DFT results

| compound | case | theory | remark | initial-state Ga 1s core-level binding energy shift relative to the Ga average in the defect-free film [eV] | initial-state gallium 1s core-electron binding energy minus that of the same atom without the defect [eV] |
|---|---|---|---|---|---|
| a-InGaO (In:Ga = 1:2) | Ga atom (bonded to 4 O; 2.94 Å from the defect) at interstitial H (charge -1; as H on metal; nearest metals In at 1.8 Å, In at 2.0 Å, Ga at 2.7 Å, Ga at 2.9 Å and Ga at 3.0 Å) | DFT-r2SCAN | not checked against measurements; a learned potential made the glass; usually not the lowest form at this charge; without the cell's charged background, about 0.2 eV higher per unit of positive charge; with the core hole its sign may differ | 0.16 | -0.35 |
| amorphous oxide with a metal composition of In:Ga:Zn = 2:3:1 | Ga atom (bonded to 5 O; 3.65 Å from the defect) at an O vacancy holding two H (charge 0; as two H on metals; the missing O was bonded to 1 In, 2 Ga and 1 Zn; nearest metals Ga at 2.0 Å, Ga at 2.2 Å, In at 2.3 Å, Zn at 2.8 Å and Ga at 3.4 Å) | DFT-r2SCAN | not checked against measurements; a learned potential made the glass; with the core hole its sign may differ | -0.08 | 0.24 |